Calculated properties

Ta4Mo3 (space group I4/mmm) | HSE06 | formation enthalpy -0.19 eV/atom
Rb2HgSe (space group Fm-3m) | PBEsol | formation enthalpy -0.73 eV/atom
Mg2Ir2Al (space group #71) | HSE06 (remark: doubtful: it includes the strain energy of another functional's geometry) | formation enthalpy -0.59 eV/atom
LiLa2NbO6 (space group #146) | r2SCAN (remark: doubtful) | formation enthalpy -3.30 eV/atom
Y2PdTe (space group #160) | PET-OMat-S (machine-learned potential) | formation enthalpy -1.07 eV/atom
Nb2TiSnS8 (space group #2) | vdW-DF-cx (remark: doubtful: it includes the strain energy of another functional's geometry) | formation enthalpy -1.02 eV/atom
CsAgSn2O3 (space group #5) | r2SCAN | formation enthalpy -1.10 eV/atom
Ca2MgS3 (space group #164) | SCAN+rVV10 | formation enthalpy -2.23 eV/atom
CdCu2SnTe3Se (space group #8) | vdW-DF-cx | formation enthalpy -0.09 eV/atom
Rb2ScO6Cl (space group #225) | SCAN+rVV10 | formation enthalpy -1.11 eV/atom
NaLa2C3O9F (space group #187) | LDA | formation enthalpy -2.67 eV/atom
FrRb3Br4 (space group #65) | TM (remark: doubtful: it includes the strain energy of another functional's geometry) | formation enthalpy -1.91 eV/atom
Au4O3 (space group #141) | MACE-MPA-0 (machine-learned potential) | formation enthalpy -0.08 eV/atom
W2MoSi (space group #40) | optB88-vdW | formation enthalpy -0.07 eV/atom
ordered SnSi0.5Ge0.5Se3 (space group #4) | r2SCAN+rVV10 | formation enthalpy -0.42 eV/atom
RhPt2Zn4 (space group I4/mmm) | PET-OMat-S (machine-learned potential) (remark: doubtful: it relaxed to a cell whose proportions differ from the given one's by over 8%) | formation enthalpy -0.47 eV/atom
Mg4Ag3PtSb4 (space group P-43m) | PET-OMAD-S (machine-learned potential) | formation enthalpy -0.36 eV/atom
lead aluminate (space group #182) | HSE06 | formation enthalpy -2.47 eV/atom
Li2ScO2F (space group P-3m1) | LDA | formation enthalpy -3.23 eV/atom
Al2In2NAsSb2 (space group #42) | r2SCAN-L (remark: doubtful: it includes the strain energy of another functional's geometry) | formation enthalpy -0.25 eV/atom
ZrRhPdCu (space group #47) | PET-OMat-S (machine-learned potential) | formation enthalpy -0.65 eV/atom
AgPtCu4 (space group #216) | TPSS | formation enthalpy 0.01 eV/atom
FePtMnNi5 (space group #123) | HSE06 | formation enthalpy -0.28 eV/atom
BaSbO2Cl (space group #63) | MACE-MPA-0 (machine-learned potential) | formation enthalpy -2.25 eV/atom
MgCd3Pd6Si2 (space group R3m) | optB88-vdW (remark: doubtful: it includes the strain energy of another functional's geometry) | formation enthalpy -0.47 eV/atom
InSbTe2 (space group #123) | PBEsol (remark: doubtful) | formation enthalpy -0.15 eV/atom
Cs2RbKCl4 (space group P2/m) | PBEsol | formation enthalpy -2.00 eV/atom
Ti2In (space group #194) | r2SCAN | formation enthalpy -0.19 eV/atom
MgSc2In (space group #47) | MS2 | formation enthalpy -0.31 eV/atom
Cu3Au-type TaIr3 | RPA@r2SCAN | formation enthalpy -0.74 eV/atom
Ba2InSi3 (space group #8) | PET-OMat-S (machine-learned potential) | formation enthalpy -0.28 eV/atom
AuCuGa2O4 (space group #187) | WC | formation enthalpy -1.30 eV/atom